Calculations on NaPb (space group I41/acd, No. 142) with DFT (r2SCAN) yield a basal-plane hole effective mass of 0.20 m₀ and a c-axis hole effective mass of 0.11 m₀.

With r²SCAN+rVV10, we obtain for Fr2CeAg2Te4 (space group C2/m, No. 12) a m*h,b of 0.40 m₀ and a hole effective mass along the a axis of 3.5 m₀.

Calculations on CsCl5 (space group C2/m, No. 12) with r²SCAN+rVV10 yield a hole effective mass along [10−1] of 1.3 m₀, a hole mass 17° off [101] of 1.9 m₀ and a m*h,b of 7.1 m₀.

Calculations on C20H14N2 (space group P-1, No. 2) with r²SCAN+rVV10 yield a hole effective mass at 18° from the b axis of 4.7 m₀ and a hole mass 10° off [1−11] of 16 m₀.

With r²SCAN+rVV10, we obtain for YAgP2Se6 (space group P-31c, No. 163) a basal-plane hole effective mass of 1.8 m₀ and a c-axis hole effective mass of 1.6 m₀.

Calculations on C14H20Se4 (space group P21/c) with r²SCAN+rVV10 yield a hole effective mass at 8 degrees from the crystallographic c direction of 2.9 m₀, a m*h,b of 3.7 m₀ and a valence-band hole effective mass at an angle of 8° to the reciprocal axis a* of 12 m₀.

With DFT (r2SCAN), we obtain for Sr3TiO5 (space group I4/mcm) a basal-plane hole effective mass of 1.4 m₀ and a c-axis hole effective mass of 11 m₀.

Calculations on K2Cd2O3 (space group P21/c, No. 14) with DFT (r2SCAN) yield a m*h,b of 1.1 m₀, a valence-band hole effective mass at an angle of 9° to the reciprocal axis a* of 1.4 m₀ and a hole effective mass at 9 degrees from the crystallographic c direction of 3.3 m₀.